DFT results

Q: What does hybrid DFT (HSE06) give for C18H10F12I2N2 (P-1)?
A: The computed smallest direct band-gap energy Eg,dir is 3.52 eV, the computed energy gap including spin-orbit interaction is 3.52 eV and the computed smallest same-k valence-to-conduction gap with SOC is 3.52 eV.